Computed values

RS-DDH predicts that AuIrS2 in R-3m (uniaxial ε_[0001] = +2%, ε⊥ = 0) has a calculated direct gap Eg,dir of 2.013 eV. DD-RSH-CAM predicts that NaO2Cl in C2/c has a calculated direct gap Eg,dir of 7.270 eV. hybrid DFT (HSE06) predicts that LiIBr2 in P6_3/mmc (uniaxial [1-100] strain of -2%) has a calculated direct gap Eg,dir of 1.672 eV. DFT (PBEsol) gives Hf3SiO8 in P-43m a calculated direct gap Eg,dir of 4.327 eV. hybrid DFT (HSE06) gives AgCuCdSiTe4 in I-4 (+2% (110) biaxial strain) a calculated direct gap Eg,dir of 1.003 eV, an E_strained − E_unstrained of 5.891 meV per atom and an average in-plane stress (tensile positive) of 1.559 GPa. BEEF-vdW gives KGaTe2 in I4/mcm a calculated direct gap Eg,dir of 0.890 eV. evGW0@r2SCAN gives GaAs in P4_2/mnm a calculated direct gap Eg,dir of 1.586 eV. Experimentally, GaAs (F-43m) has a band gap of 1.42 eV (298 K, direct). DFT (LDA) predicts that CuGa3As2Se2 in P-4m2 (pressure: 4.5 GPa) (remark: doubtful: the gap is so narrow that the bands may be crossed or inverted) has a calculated direct gap Eg,dir of 0.135 eV.